{"formula": "NbAu2", "sg": "Cmcm", "xc": "DFT-r2SCAN", "formation energy [eV atom⁻¹]": -0.12}
{"formula": "BaPbLu4O8", "sg": "Amm2", "xc": "r2SCAN+rVV10", "formation energy [eV atom⁻¹]": -3.34}
{"formula": "CdHgZn2S4", "sg": "Cm", "xc": "revTPSS", "remark": "doubtful: it includes the strain energy of another functional's geometry", "formation energy [eV atom⁻¹]": -0.50}
{"formula": "Rh5Pt", "sg": "P4/mmm", "xc": "PET-OMAD-S (machine-learned potential)", "formation energy [eV atom⁻¹]": -0.01}
{"formula": "PtPdSi", "sg": "F-43m, No. 216", "xc": "DFT-HSE06", "formation energy [eV atom⁻¹]": -0.82}
{"formula": "MoW3Ir2Cu2", "sg": "C222, No. 21", "xc": "DFT-HSE06", "formation energy [eV atom⁻¹]": 0.19}
{"formula": "Cd2Zn4S3Se3", "sg": "P3m1", "xc": "DFT-PBEsol", "formation energy [eV atom⁻¹]": -0.65}
{"formula": "Hf2N2Se", "sg": "P63/mmc, No. 194", "xc": "DFT-r2SCAN", "formation energy [eV atom⁻¹]": -1.97}
{"formula": "Ba2ZnGe", "sg": "Fm-3m, No. 225", "xc": "PBEsol+SOC", "formation energy [eV atom⁻¹]": -0.38}
{"formula": "ZnIn4Sb4S", "sg": "R3m", "xc": "rev-vdW-DF2", "formation energy [eV atom⁻¹]": -0.15}
{"formula": "NaPS", "sg": "P21/m, No. 11", "xc": "WC", "remark": "doubtful: it includes the strain energy of another functional's geometry", "formation energy [eV atom⁻¹]": -0.57}
{"formula": "PtIrSi", "sg": "F-43m, No. 216", "xc": "PET-OMAD-S (machine-learned potential)", "formation energy [eV atom⁻¹]": -0.70}
{"formula": "Ni5Al3", "sg": "Cmmm, No. 65", "xc": "DFT (LDA)", "formation energy [eV atom⁻¹]": -0.59}
{"formula": "C2H3HgClN", "sg": "P21/m, No. 11", "xc": "optB86b-vdW", "remark": "doubtful: it includes the strain energy of another functional's geometry", "formation energy [eV atom⁻¹]": 0.03}
{"formula": "ScRhZn2", "sg": "I4/mmm, No. 139", "xc": "WC", "remark": "doubtful: it includes the strain energy of another functional's geometry", "formation energy [eV atom⁻¹]": -0.59}
{"formula": "LiBaSb", "sg": "P63/mmc, No. 194", "xc": "PET-MAD-S 1.6 (machine-learned potential)", "formation energy [eV atom⁻¹]": -1.16}
{"formula": "BeCd2S2Se", "sg": "Imm2, No. 44", "xc": "DFT-PBEsol", "formation energy [eV atom⁻¹]": -0.67}
{"formula": "Ga4AsP2Sb", "sg": "I-4, No. 82", "xc": "PBEsol+D3(BJ)", "formation energy [eV atom⁻¹]": -0.24}
{"formula": "CdAl4P4S", "sg": "R3m, No. 160", "xc": "DFT (LDA)", "remark": "doubtful: it includes the strain energy of another functional's geometry", "formation energy [eV atom⁻¹]": -0.62}
{"formula": "HfTi2S3Se3", "sg": "P3m1, No. 156", "xc": "rVV10", "formation energy [eV atom⁻¹]": -1.32}
{"formula": "NbAu2Zn3", "sg": "P4/mmm, No. 123", "xc": "DFT-r2SCAN", "formation energy [eV atom⁻¹]": -0.17}
{"formula": "La2N", "sg": "P-3m1, No. 164", "xc": "RPA@r2SCAN", "formation energy [eV atom⁻¹]": -0.83}
{"formula": "MgYRh4", "sg": "F-43m", "xc": "PET-OMAD-S (machine-learned potential)", "formation energy [eV atom⁻¹]": -0.52}
{"formula": "Ba4AsBr2Cl3", "sg": "Imm2, No. 44", "xc": "DFT-r2SCAN", "formation energy [eV atom⁻¹]": -2.46}
{"formula": "Ba2LaBiO6", "sg": "Fm-3m, No. 225", "xc": "DFT-HSE06", "formation energy [eV atom⁻¹]": -2.43}
{"formula": "Au2AgCu2Sn", "sg": "P-4m2, No. 115", "xc": "DFT-r2SCAN", "formation energy [eV atom⁻¹]": 0.15}
{"formula": "InBSb2", "sg": "P-4m2, No. 115", "xc": "DFT-r2SCAN", "formation energy [eV atom⁻¹]": 0.31}
{"formula": "Pt3Au", "sg": "P-6m2, No. 187", "xc": "PET-OMat-S (machine-learned potential)", "formation energy [eV atom⁻¹]": 0.04}
{"formula": "FrIrF6", "sg": "R-3, No. 148", "xc": "r2SCAN+rVV10", "formation energy [eV atom⁻¹]": -2.16}
{"formula": "B3Al4P3As4", "sg": "R3m, No. 160", "xc": "DFT-PBEsol", "formation energy [eV atom⁻¹]": -0.12}
{"formula": "In2Ga2Al2Sb5As", "sg": "P1", "xc": "DFT-r2SCAN", "formation energy [eV atom⁻¹]": -0.27}
{"formula": "HfPtGa", "sg": "P-6m2", "xc": "DFT-HSE06", "formation energy [eV atom⁻¹]": -0.97}